Simulation summary

RPBE-D3(0) on rev-vdW-DF2 geometries run on one H2 molecule on free-standing pristine monolayer 1H-TaS2 (remark: r2SCAN+rVV10 missed its lab check on the few such cases measured; the molecule can also react with the sheet) finished: physisorption energy (negative if bound) = -0.066 eV
r2SCAN+rVV10 run on AlMe2Cl adsorbed on bare Nb(110), coverage 0.81 per nm², intact (remark: this method missed its lab check; at best metastable, as a reacted form is lower in r2SCAN+rVV10) finished: adsorption energy relative to ½ [AlMe2Cl]2 = -1.53 eV
rev-vdW-DF2//r2SCAN+rVV10 run on AlCl3 adsorbed on the bare a-HfO2 surface (a = amorphous), coverage 0.84 per nm², intact (remark: not checked against measurements; one small patch, and a learned potential made the glass) finished: E_ads (vs. ½ Al2Cl6) = -2.65 eV
rev-vdW-DF2 run on H* on Si-terminated IrSi(011), axes b < a < c, 1.3 H atoms/nm², most stable site (remark: this method missed its lab check on pure metals) finished: reaction energy for 1/2 H2(g) → H(ads) (negative means exothermic) = -0.43 eV
RPBE on rescaled rev-vdW-DF2 geometries run on C* on Si-terminated TaSi2(10-12), 1.0 C atoms/nm², most stable site (remark: the same calculation in rev-vdW-DF2 missed its lab check on pure metals) finished: adsorption energy E_ads of C referenced to CH4(g) − 2 H2(g) (negative when exothermic) = 2.23 eV
r2SCAN+rVV10 run on adsorbed TMA on the clean GaSb (110) facet, coverage 0.63 per nm², intact (remark: this method missed its lab check) finished: adsorption energy referenced to half a gas-phase Al2Me6 dimer = -0.48 eV
RPBE-D3//r2SCAN+rVV10 run on AlMe3 adsorbed on Ge(100)-(2×1), with one OH and one H on each dimer, and every OH on the same side of the row, coverage 0.78 per nm², intact (remark: not checked against measurements; at best metastable, as a reacted form is lower in r2SCAN+rVV10) finished: adsorption energy referenced to half a gas-phase Al2Me6 dimer = -0.83 eV
rev-vdW-DF2 run on AlCl3 at bare θ-TaN(0001) with Ta termination, coverage 1.12 per nm², intact (remark: the same calculation in r2SCAN+rVV10 missed its lab check; the surface is metastable, as it has a lower form; at best metastable, as a reacted form is lower in r2SCAN+rVV10) finished: E_ads (vs. ½ Al2Cl6) = -1.96 eV
RPBE-D3(0) on r2SCAN+rVV10 geometries run on one molecule of N2 on a pristine free-standing double layer of hexagonal SiO2 (remark: r2SCAN+rVV10 missed its lab check on the few such cases measured) finished: physisorption energy (negative if bound) = -0.115 eV, energy at the in-pore minimum relative to the free gas = 0.217 eV
HSE06-D3//r2SCAN+rVV10 run on AlCl3 adsorbed on fluorinated rutile TiO2(110), with 5.2 terminal F and 5.2 bridging F per nm², coverage 0.87 per nm², intact (remark: not checked against measurements; the gap nearly closes, so it's sensitive to the cell and method; depends on the slab's thickness; the surface is metastable, as it has a lower form) finished: E_ads (vs. ½ Al2Cl6) = -0.53 eV
HSE06-D3(BJ) on r2SCAN+rVV10 geometries run on one Kr atom on free-standing monolayer h-BN with a ten-atom hole (two fused rings) whose 8 rim atoms each carry one H, the relaxed defect's two sides differ, and one is called the upper (remark: r2SCAN+rVV10 missed its lab check on the few such cases measured) finished: adsorption energy (in its physisorption well on the upper side, negative if bound) = -0.123 eV, adsorption energy (in its physisorption well on the way out below, negative if bound) = -0.108 eV
RPBE-D3//r2SCAN+rVV10 run on AlCl3 on GaN(0001) with 75% of top Ga sites capped by OH and 25% by H2O, coverage 0.95 per nm², intact (remark: not checked against measurements; the slab has an unscreened polarization field; the surface is metastable, as it has a lower form; a bond of the surface opens) finished: E_ads (vs. ½ Al2Cl6) = -1.65 eV
r2SCAN+rVV10 run on AlMe3 adsorbed on hydroxylated bixbyite In2O3(111), with 3.4 bridging OH per nm², coverage 0.56 per nm², intact (remark: not checked against measurements; at best metastable, as a reacted form is lower in r2SCAN+rVV10) finished: adsorption energy referenced to half a gas-phase Al2Me6 dimer = -1.63 eV
ωB97M-V//r2SCAN+rVV10 run on AlMe2Cl adsorbed on fluorinated bixbyite Y2O3(111), with 9.3 F per nm², coverage 0.52 per nm², intact (remark: not checked against measurements; one of several forms of this termination) finished: adsorption energy relative to ½ [AlMe2Cl]2 = -2.00 eV
RPBE-D3(0) on r2SCAN+rVV10 geometries run on one Ne atom on free-standing monolayer h-BN with a four-atom hole (one N and its three neighbours) whose 6 rim atoms are replaced by O (remark: r2SCAN+rVV10 missed its lab check on the few such cases measured) finished: physisorption energy (negative if bound) = -0.032 eV
r2SCAN+rVV10 run on BH3 on clean Rh(111), coverage 1.01 per nm², intact (remark: this method missed its lab check) finished: E_ads (vs. ½ B2H6) = -1.90 eV
vdW-DF2 run on AlMe2Cl adsorbed on Ir(111), with a quarter layer of O in fcc hollows (2×2), coverage 0.98 per nm², intact (remark: not checked against measurements; at best metastable, as a reacted form is lower in r2SCAN+rVV10) finished: adsorption energy relative to ½ [AlMe2Cl]2 = -0.99 eV
RPBE-D3//r2SCAN+rVV10 run on BH3 on H-terminated Si(111), all top-layer Si dangling bonds capped by H, coverage 0.87 per nm², intact (remark: not checked against measurements) finished: E_ads (vs. ½ B2H6) = 0.25 eV
HSE06-D3(BJ)//r2SCAN+rVV10 run on Al-adatom-stabilized clean AlN(0001)-(2×2) surface, reaction AlCH3(g) → AlCH3* (adsorption of a growth species), 1.00 nm² cell (remark: not checked against measurements) finished: ΔE_ads (negative when energetically favorable) = -3.21 eV
BEEF-vdW on rescaled rev-vdW-DF2 geometries run on S adsorbed on Cu(110), 1.8 S atoms/nm², most stable site (remark: the same calculation in rev-vdW-DF2 missed its lab check on pure metals) finished: S adsorption energy E_ads referenced to gas-phase H2S minus H2 (negative values are exothermic) = -1.41 eV
HSE06-D3(BJ)//r2SCAN+rVV10 run on clean GaP(001)-2×4 with mixed dimers, reaction GaCl(g) → GaCl* (adsorption of a growth species), 2.36 nm² cell (remark: not checked against measurements; a bond of the slab itself opens) finished: adsorption energy (negative if bound) = -1.41 eV
r2SCAN+rVV10 run on AlMe3 adsorbed on fluorinated α-Al2O3(0001), with 15.3 bridging F per nm², coverage 0.73 per nm², intact (remark: not checked against measurements) finished: adsorption energy referenced to half a gas-phase Al2Me6 dimer = 0.16 eV
ωB97M-V//r2SCAN+rVV10 run on AlMe2Cl adsorbed on bare Si0.5Ge0.5(100), with buckled dimers (p(2×2)), coverage 0.82 per nm², intact (remark: the same calculation in r2SCAN+rVV10 missed its lab check; one random arrangement of the alloy; at best metastable, as a reacted form is lower in r2SCAN+rVV10) finished: adsorption energy relative to ½ [AlMe2Cl]2 = -1.23 eV
RPBE-D3//r2SCAN+rVV10 run on AlMe2Cl adsorbed on bare diamond(100), with symmetric dimers (2×1), coverage 0.99 per nm², intact (remark: the same calculation in r2SCAN+rVV10 missed its lab check; partly dissociated, with a bond stretched by over 18%; at best metastable, as a reacted form is lower in r2SCAN+rVV10) finished: adsorption energy relative to ½ [AlMe2Cl]2 = -0.53 eV
r2SCAN+rVV10 run on BH3 adsorbate on a clean RuAl(110) substrate, coverage 1.00 per nm², intact (remark: this method missed its lab check; partly dissociated, with a bond stretched by over 18%) finished: E_ads (vs. ½ B2H6) = -1.83 eV
RPBE-D3//r2SCAN+rVV10 run on AlMe2Cl adsorbed on bare tetragonal SrTiO3(001), SrO-ended, coverage 0.83 per nm², intact (remark: not checked against measurements; the real surface's reconstruction is left out) finished: adsorption energy relative to ½ [AlMe2Cl]2 = -2.76 eV
rev-vdW-DF2 run on C* on Co/Si-terminated CoSi(100), 1.3 C atoms/nm², most stable site (remark: this method missed its lab check on pure metals; the clean slab may be magnetic) finished: adsorption energy E_ads of C referenced to CH4(g) − 2 H2(g) (negative when exothermic) = 2.56 eV
RPBE on rescaled rev-vdW-DF2 geometries run on atomic P on the stepped Mo(321) surface, 1.8 P atoms/nm², most stable site (remark: the same calculation in rev-vdW-DF2 missed its lab check on pure metals) finished: adsorption energy for PH3(g) + * → P* + 3/2 H2(g) (negative if exothermic) = -2.27 eV
ωB97M-V//r2SCAN+rVV10 run on AlMe2Cl adsorbed on fluorinated hexagonal La2O3(0001), with 15.0 F per nm², coverage 0.83 per nm², intact (remark: not checked against measurements; one of several forms of this termination; the surface is metastable, as it has a lower form) finished: adsorption energy relative to ½ [AlMe2Cl]2 = -1.06 eV
ωB97M-V//r2SCAN+rVV10 run on clean GaAs(001)-β2(2×4), reaction GaCl(g) → GaCl* (adsorption of a growth species), 2.55 nm² cell (remark: not checked against measurements) finished: ΔE_ads (negative when energetically favorable) = -1.24 eV
r2SCAN+rVV10 run on AlMe2Cl on the clean (110) surface of tungsten, coverage 0.88 per nm², intact (remark: this method missed its lab check; at best metastable, as a reacted form is lower in r2SCAN+rVV10) finished: adsorption energy relative to ½ [AlMe2Cl]2 = -1.65 eV
RPBE on rescaled rev-vdW-DF2 geometries run on atomic C on the Si-terminated NiSi2(111) surface, 2.0 C atoms/nm², most stable site (remark: the same calculation in rev-vdW-DF2 missed its lab check on pure metals) finished: adsorption energy E_ads of C referenced to CH4(g) − 2 H2(g) (negative when exothermic) = 3.64 eV